DFT results

| crystal | case | functional | shortest distance from the molecule's O to an inhibitor's H [angstrom] | vertical distance of the precursor's Ru above the undisturbed layer's highest heavy atom [angstrom] | q_Bader of the adsorbed molecule [e] |
|---|---|---|---|---|---|
| bare TiN(100) | tricarbonyl(trimethylenemethane)ruthenium adsorbed on a full inhibitor layer of benzoic acid (bound by PhCOOH → C7H5O2* + ½ H2; 5.6 per nm²), less one molecule per cell,, 1.78 nm² cell | r²SCAN+rVV10 | 2.58 | 3.5 | -0.01 |
| clean (110) facet of W | tricarbonyl(trimethylenemethane)ruthenium adsorbed on a full inhibitor layer of butanethiol (bound by BuSH → C4H9S* + ½ H2; 6.1 per nm²), slab cell with a surface area of 1.48 nm² | r²SCAN+rVV10 | 2.72 | 3.8 | -0.02 |